Simulation summary

Compound, Symmetry, System, Functional, Remark, Result
nickel germanide, C2/m, (001) plane strained biaxially by +0.5%, MACE-MPA-0 (machine-learned potential), -, E_strain 0.489 meV atom⁻¹; mean in-plane normal stress in the tension-positive convention 1.141 GPa
PtCu6Al7, P2/m, -, PBEsol, -, average DOS within approximately ±0.4 eV of the Fermi level 0.262 states/eV per atom
monoclinic iron orthoniobate, P2/c, -, PBEsol, -, highest spin magnetic moment among all atomic sites 3.964 Bohr magnetons
BiAlO3, P21/m, -, WC, -, calculated minimum direct band gap 2.725 eV
Hf3ZrPd4Ge4, Cm, "ε_[100] = +1%, uniaxial", PBEsol, -, volume 17.2 Å³ per atom
NaLiGeTeO6, R3, -, SevenNet-l3i5 (machine-learned potential), -, minimum optical phonon frequency ω_min at the Γ point (imaginary modes negative) 157.2 cm^-1
NiAg, Pmma, antiferromagnetic order between adjacent (010) planes, PBEsol, -, a-axis lattice constant 4.358 Å; b 2.692 Å; unit-cell edge length c 4.605 Å; D_calc 10.24 g/cm^3; ⟨d_NN⟩ 2.595 Å
ScAgSe2, P-3m1, "(10-10) plane strained biaxially by +2.25%, remaining dimensions unchanged", mBEEF, -, hole effective mass (harmonic mean over directions) 0.359 mₑ; E_strain 5.565 meV atom⁻¹; mean in-plane normal stress in the tension-positive convention 2.474 GPa
MgSc2SiO6, P-6m2, -, rigid-ion Morse (force field), -, volume 11.3 Å³ per atom
NaCuMnSe2, Cm, -, PBEsol, doubtful, m_e* 0.19 mₑ
InGa2Al3P6, P3m1, -, PET-OMat-S (machine-learned potential), -, compression modulus 75 GPa
BaSrMg2Zn2N4, Amm2, -, PBEsol, -, formation energy from the elements -0.28 eV/atom